## Hf(NEtMe)4 adsorbed on Si(100)-(2×1), with one OH and one H on each dimer, and every OH on the same side of the row, coverage 0.42 per nm², reacted: HfC12H33N4 (with H from the surface, on O)
HSE06-D3//r²SCAN+rVV10 results
remark: not checked against measurements; other products may be lower
reactive adsorption energy from the gas (negative if exothermic): -2.50 eV

## InGaZnO4 (indium gallium zinc oxide) (P2/m), Ga-on-Zn antisite neighboring the O self-interstitial, with its cations ordered, in its lowest form at each charge
r2SCAN results
remark: the pair may not be bound; not checked against measurements
lowest eigenvalue of the elastic dipole tensor in charge state +1, with the Fermi level at the VBM (positive for lattice expansion): 9.9 eV
middle of the three eigenvalues of the elastic dipole P, charge state q = +1, Fermi level pinned at the VBM, P > 0 for expansion: 11.5 eV
maximum eigenvalue of the elastic dipole tensor Pij for q = +1 and EF = E_VBM (positive = expansive): 18.7 eV

## methylated amorphous SiO2 with 2.8 × 10¹⁴ Si-CH3/cm² and 1.4 × 10¹⁴ OH/cm² (SiOCH model), reaction C-H* + RuO4 → C-(RuO4·H)* at a full inhibitor layer of butanoic acid (bound by nPrCOOH + OH* → C4H7O2* + H2O; 0.7 per nm²), 1.45 nm² cell
rev-vdW-DF2//r²SCAN+rVV10 results
remark: not checked against measurements; one patch of a glass that a learned potential made; the slab may have a lower form
TS energy relative to separated reactants: 0.90 eV
Ea from the adsorbed state: 1.16 eV
inhibitor-induced shift in transition-state energy (inhibited minus uninhibited surface, each at its best site): 0.07 eV
ΔEr for forming the adsorbed products from the non-interacting reactants: -0.61 eV

## slab model of the orthorhombic Pca21 HfO2 (001) surface (free-standing, 8 cation layers), polar axis c, with 2 × (O replaced by 2 F) on each face per 26 Å² cell, faces named by its polarization as cut
PBEsol on r²SCAN+rVV10 geometries results
remark: not checked against measurements
energy of the parent bulk crystal relative to the bulk monoclinic (P21/c) phase: 60.0 meV per cation

## polar orthorhombic (Pca21) Hf0.5Zr0.5O2 with Mg on 3.12% of the cation sites and compensating vacancies on 1.56% of the O sites, (111) film at 0% biaxial strain, one quasi-random Zr16Hf15MgO63 cell
PBEsol results
remark: not checked against measurements
theoretical bandgap (counting any defect levels): 3.7 eV

## vacant O site with H and F introduced, near the interface of amorphous Al2O3 on amorphous InGaZnO4, 0.6 Å into the amorphous Al2O3 from interface 1
HSE06 results
remark: one site in one model; shallow levels aren't counted
most stable charge state over the full EF range of the a-InGaZnO4 bandgap: 2 e

## uncovered (0001) face of ruthenium, surface Ru atom (bonded to 9 Ru, and to Mo of the adsorbate; level with the adsorbate-free surface's top heavy atom) beside the adsorbed product of the step MoO2Cl2 → MoO2Cl* + Cl*, coverage 0.99 per nm²
r²SCAN on r²SCAN+rVV10 geometries results
remark: the product may have lower forms
Bader effective charge of ruthenium in the ground state: -0.20 e
Q_Bader of Ru (final state, incl. core-hole charge): -0.48 e

## pair of neutral N and As atoms in vacuum, lowest electronic state found, relative to the separate atoms
scalar-relativistic r²SCAN results
remark: not checked against measurements
E_int at R = 0.125 Å: 10919.4 eV
E_int at R = 0.15 Å: 7858.1 eV
E_int at R = 0.2 Å: 4478.2 eV
E_int at R = 0.25 Å: 2833.2 eV
E_int at R = 0.3 Å: 1929.1 eV
E_int at R = 0.35 Å: 1324.8 eV